WSi2 (I4/mmm), interstitial Cl, most stable site, Cl next to 2 W and 6 Si, Cl taken from Cl2 gas by PBEsol on rescaled r²SCAN geometries (remark: not checked against measurements) => solution energy (without zero-point energy) 8.11 eV, solution energy (with zero-point energy from r2SCAN) 8.16 eV
m-HfO2, substitutional strontium on the hafnium site (SrHf), charge -1, spin 1/2, about C1 symmetry, nucleus: Hf with 7 O at 2.02 to 2.43 Å, 2.02 Å from the atom with the most spin by hybrid DFT (HSE06) (remark: this charge is never the stable one; the isotropic part lacks core polarization) => isotropic ¹⁷⁷Hf hyperfine coupling a -24.4 MHz, axial ¹⁷⁷Hf hyperfine coupling b (A∥ = a + 2b) -0.90 MHz